Calculated properties

RPBE at r2SCAN's lattice predicts that the oxygen-sulfur pair (O$_{\mathrm{C}}$–S$_{\mathrm{C}}$) in cubic diamond (C) (q = +1, point group Cs) has an average O–C bond length over 2 bonds to the defect O of 1.402 Å and an average S–C bond length over 3 bonds to the defect S of 1.697 Å.